According to r2SCAN+rVV10, the etch step F(g) → F (on the site's own Si), with the surface's Si-Si (the named bond) parted (the first reaction of F• near the Si-Si back bond of (*Si)2SiCl2; once the site has reacted with 1 Cl2) on Si(100)-(2×1), with one Cl on each dimer atom (1.18 nm² cell) (remark: includes the strain of a crowded layer) has a zero-point correction to the adsorption energy before reaction of 0.01 eV.